Calculated properties

Formula, Space group, Theory, Volume [Å3/atom]
orthorhombic Y2SbSe, Pmmn, r2SCAN+rVV10, 26.6
monoclinic BaGaAlO4, C2, r²SCAN, 15.4
CrAl31Bi16Sb16, C2, r2SCAN+rVV10, 30.5
rhombohedral Mg4CdS5, R3m, r²SCAN, 23.2
beta-ferrous molybdate, -, r2SCAN+U, 13.8
triclinic Cs3PbCu4(SO4)8, P1, r2SCAN+U, 14.6
cubic Sc16Cu32Ga15P, Im-3m, r²SCAN, 14.4
Ta2Te, P4/nmm, vdW-DF3-opt2, 21.5